Computed values

Q: What does PET-MAD-S 1.6+D3(BJ) (machine-learned potential) give for AsP<sub>3</sub>Te<sub>6</sub> (Cm, monoclinic)?
A: The Voigt–Reuss–Hill shear modulus is 18.49 GPa, the isotropic Young's modulus in the Voigt–Reuss–Hill (VRH) scheme is 43.88 GPa, the maximum zone-centre phonon frequency ω<sub>max</sub> of the modelled cell is 299.2 cm^-1, the excess enthalpy over a mechanical mixture of C2/m As<sub>2</sub>Te<sub>3</sub> and C2/m P<sub>2</sub>Te<sub>3</sub> is -0.259 meV per atom and the VRH Poisson's ratio is 0.187.

Task: estimate the PET-MAD-S 1.6 (machine-learned potential) result for Ti<sub>3</sub>Ta<sub>3</sub>Al<sub>2</sub>C<sub>4</sub> (P-3m1, trigonal).
Answer: Voigt–Reuss–Hill shear modulus 117.0 GPa, isotropic Young's modulus in the Voigt–Reuss–Hill (VRH) scheme 284.6 GPa, elastic constant C<sub>11</sub> 305.8 GPa, elastic constant C<sub>12</sub> 83.04 GPa, elastic constant C<sub>13</sub> 109.4 GPa and elastic constant C<sub>33</sub> 292.4 GPa

Task: estimate the MACE-MPA-0 (machine-learned potential) result for In<sub>3</sub>AlP<sub>2</sub>Sb<sub>2</sub> (P3m1, trigonal).
Answer: Voigt–Reuss–Hill shear modulus 21.34 GPa, isotropic Young's modulus in the Voigt–Reuss–Hill (VRH) scheme 56.44 GPa, elastic constant C<sub>11</sub> 80.17 GPa, elastic constant C<sub>12</sub> 41.90 GPa, elastic constant C<sub>13</sub> 32.26 GPa and elastic constant C<sub>33</sub> 105.1 GPa

Q: What does PBEsol give for CsKTe (F-43m, cubic)?
A: The Voigt–Reuss–Hill shear modulus is 4.48 GPa, the isotropic Young's modulus in the Voigt–Reuss–Hill (VRH) scheme is 12.03 GPa, the elastic constant C<sub>11</sub> is 20.55 GPa, the elastic constant C<sub>12</sub> is 8.85 GPa and the elastic constant C<sub>44</sub> is 3.74 GPa.